First-principles data

Within r2SCAN on HSE06 geometries, the complex formed by a beryllium-on-boron substitution and a carbon-on-nitrogen substitution in cubic boron nitride (charge -1, spin 1/2, about C3v symmetry, nucleus: B with 4 N at 1.55 to 1.57 Å, 3.83 Å from the atom with the most spin, mean of 3 alike) (remark: in a test radical the isotropic part was over 25% off the all-electron value) is found to have an isotropic hyperfine parameter a for ¹¹B of 3.62 MHz and a dipolar hyperfine coupling T of ¹¹B (A∥ = a_iso + 2T) of 1.06 MHz.